DFT results

| Formula | System | Functional | Remark | Si 2p3/2 binding energy (referenced to the vacuum level of the adsorbate-free surface, calibrated to one measured line) [eV] | Si 2p3/2 chemical shift referenced to the substrate's own Si 2p3/2 line [eV] |
|---|---|---|---|---|---|
| bare β-Si3N4(0001) | surface Si atom (bonded to 3 N, and to N of the adsorbate; 0.3 Å below the adsorbate-free surface's top heavy atom; one of 2 alike) beside intact adsorbed SiMe2(NMe2)2, coverage 0.67 per nm² | HSE06 ΔSCF on r²SCAN+rVV10 geometries | its lab check passed, but had no case like this; the surface is metastable, as it has a lower form; at best metastable, as a reacted form is lower | 106.94 | 0.13 |